Crystal & Symmetry & Case & Method & Remark & Result \\
\hline
ordered Hg$_{0.5}$Zn$_{0.5}$S & #122 & - & DFT-PBEsol & - & cell volume per atom 22.1 Å³ per atom \\
ZnCd5B2P2O14 & P1 & - & DFT-PBEsol & doubtful & hole eff. mass (directional harmonic avg.) 2.536 m_e \\
Cd$_{2}$Zn$_{2}$S$_{3}$Te & #6 & neutral Cd vacancy (next to 4 S), 32-atom simulation cell, with respect to the elemental phases & DFT (LDA) & doubtful: it includes the strain energy of another functional's geometry & E$_{f}$ 3.52 eV \\
Sc$_{2}$Sb(101) surface & #129 & film 14.7 angstroms in thickness & HISS+SOC & doubtful: it includes the strain energy of another functional's geometry & γ$_{surf}$ 1.54 J m⁻² \\
rock-salt InP & Fm-3m & Hf substituting for In, 12.5% Hf & DFT (LDA) & - & D(E) averaged from about 0.4 eV below to about 0.4 eV above E$_{F}$ 0.375 states/eV per atom \\
MgCoGa$_{2}$(010) surface & #14 & film 10.7 angstroms in thickness & TM & - & D(E) averaged from about 0.2 eV below to about 0.2 eV above E$_{F}$ 0.520 states/eV per atom \\
KBiSSe & R3m & - & DFT-HSE06 & - & calculated maximum gap around the Fermi energy 1.913 eV; calculated electronic gap between occupied and empty levels 1.913 eV \\
VPt$_{2}$Se$_{4}$Te$_{2}$ & #12 & - & r²SCAN+D3(BJ) & - & lattice parameter along the a axis 6.670 Å; b lattice parameter 11.15 Å; c 5.471 Å \\
KH & Fm-3m & neutral H vacancy, 32-atom cell, K-rich & DFT-r2SCAN & - & E$_{f}$ 0.53 eV \\
W$_{2}$MoCrN$_{4}$ & #187 & - & DFT-PBEsol & without LO-TO splitting & highest-frequency Γ mode without LO–TO splitting 614 cm-1 \\
HfMo$_{3}$Se$_{2}$Te$_{6}$ & #156 & Bi atom occupying a Te lattice site (site 5 of 6), on 1 of 24 sublattice sites & BEEF-vdW & - & D(E) averaged from about 0.4 eV below to about 0.4 eV above E$_{F}$ 0.349 states/eV per atom \\
IrCo & R3m & - & DFT (LDA) & not the ground state & D(E) averaged from about 0.4 eV below to about 0.4 eV above E$_{F}$ 1.376 states/eV per atom; spin polarization P close to the Fermi level -15.28 %; maximum atom-resolved spin moment 1.561 μ_B \\